First-principles data

formula & case & method & shortest bond length between an Se atom of the adsorbate and an Ir atom of the surface [angstrom] \\
\hline
H2Se adsorbed on Ir(111)-(2×2)-O with 0.25 ML O in fcc hollows & not dissociated, surface concentration 0.98E14 cm-2 & RPBE & 2.52 \\